| Formula | Symmetry | Case | Theory | Result | experiment |
|---|---|---|---|---|---|
| BaNiSn4 | Pnma | - | PBE | cell length a 8.416 angstrom; length of lattice vector b 4.381 angstrom; cell length c 18.58 angstrom | - |
| ordered PbHf0.5Ti0.5O3 | Pmm2, No. 25 | (100) in-plane biaxial strain of -1.2% | PBE | cell length a 4.097 angstrom; length of lattice vector b 7.919 angstrom; cell length c 4.245 angstrom; density ρ 8.883 g/cc; average nearest-neighbor distance ⟨dNN⟩ 2.050 angstrom; distance from oxygen to the closest atom in its first coordination shell 1.764 angstrom | - |
| Zn3SSe2 | P3m1 | - | PBEsol | cell length a 3.915 angstrom; cell length c 9.598 angstrom; density ρ 5.034 g/cc; average nearest-neighbor distance ⟨dNN⟩ 2.375 angstrom | - |
| rutile TiO2 | P4_2/mnm, No. 136 | (001) in-plane biaxial strain of -1% | PBEsol | cell length a 4.548 angstrom; cell length c 2.963 angstrom; density ρ 4.328 g/cc; average nearest-neighbor distance ⟨dNN⟩ 1.945 angstrom; distance from oxygen to the closest atom in its first coordination shell 1.945 angstrom; longest O bond length in the first coordination shell 1.956 angstrom | unstrained TiO2 (rutile, P42/mnm): a = 4.58, c = 2.95 Å, density 4.17 g/cm³ (given as specific gravity) |